First-principles data

formula	case	functional	remark	result
gaseous TiCl2I	name: dichloroiodotitanium	CCSD(T)//ωB97X-D3(BJ)	not checked against measurements; a large triples correction	adiabatic ionization energy 8.52 eV
gaseous InF2(thf)	name: difluoro(tetrahydrofuran)indium	ωB97M-V//ωB97X-D3(BJ)	not checked against measurements	adiabatic ionization energy 7.23 eV
gaseous SiClBrI	name: bromochloroiodosilyl radical	B2GP-PLYP-D3(BJ)//ωB97X-D3(BJ)	-	adiabatic ionization energy 7.49 eV
gaseous W(NH2)3	name: triamidotungsten	r2SCAN-D4//ωB97X-D3(BJ)	not checked against measurements; a ground state's spin is unsure	adiabatic ionization energy 6.06 eV
gaseous PH(NHtBu)	name: (tert-butylamido)hydridophosphorus	ωB97M-V//ωB97X-D3(BJ)	not checked against measurements	adiabatic ionization energy 6.57 eV
gaseous VOCl	name: chlorooxovanadium	B2GP-PLYP-D3(BJ)//ωB97X-D3(BJ)	not checked against measurements	adiabatic ionization energy 8.55 eV; vertical electron affinity 1.51 eV; adiabatic electron affinity 1.65 eV; anion vertical detachment energy 1.72 eV
gaseous Ni(MeCp)(allyl)	name: (allyl)(methylcyclopentadienyl)nickel	r2SCAN-D4//ωB97X-D3(BJ)	not checked against measurements	adiabatic ionization energy (the cation is rearranged) 7.17 eV; adiabatic electron affinity 0.15 eV
gaseous WFCl2	name: dichlorofluorotungsten	CCSD(T)//ωB97X-D3(BJ)	not checked against measurements; a ground state's spin is unsure	adiabatic ionization energy 8.32 eV; adiabatic electron affinity 1.52 eV; anion vertical detachment energy 2.43 eV
gaseous ZrCl2(SMe)	name: dichloro(methanethiolato)zirconium	ωB97M-V//ωB97X-D3(BJ)	not checked against measurements	adiabatic ionization energy 7.25 eV
gaseous ReO2F2	name: difluorodioxorhenium	ωB97M-V//ωB97X-D3(BJ)	not checked against measurements	adiabatic ionization energy 9.46 eV; vertical electron affinity 2.22 eV; adiabatic electron affinity 2.74 eV; anion vertical detachment energy 3.65 eV
gaseous pyrimidine	-	PBE0-D3(BJ)//ωB97X-D3(BJ)	not checked against measurements	adiabatic ionization energy (the cation is rearranged) 9.17 eV
gaseous IrClBr	name: bromochloroiridium	PBE0-D3(BJ)//ωB97X-D3(BJ)	not checked against measurements; a ground state's spin is unsure	adiabatic ionization energy 9.59 eV